Computed values

DFT-r2SCAN run on scheelite-type YVO4 [I41/a], at 1.5 GPa finished: theoretical lowest direct band-gap energy E_dir = 3.127 eV; vs measured: YVO4 (I41/amd) at ambient pressure: optical gap 4.0 eV (absorption edge, approximate)
DFT-PBEsol run on Ti2CrRh [P4/mmm] finished: ΔE_f = -0.48 eV/atom
SevenNet-0 (machine-learned potential) run on SrCd2F6 [C2/m] finished: B_0 = 41 GPa
MACE-MPA-0 (machine-learned potential) run on Cr2 Ti1 V5 [I4/mmm] finished: B_0 = 187 GPa
DFT-r2SCAN run on Fe1 In1 Rh2 [Pm-3m] finished: ΔE_f = -0.35 eV/atom
DFT-r2SCAN run on Co2CuAl4 [C2/m] finished: ΔE_f = -0.12 eV/atom
SOGGA run on Pt2 S3 Se3 Ti1 [P3m1], -0.8% (0001) biaxial strain finished: DOS near E_F (about ±0.2 eV) = 0.127 states/eV per atom
SevenNet-l3i5 (machine-learned potential) run on Fe2 Mo3 [P4/mmm] (remark: without LO-TO splitting) finished: top zone-centre optical mode = 216 cm⁻¹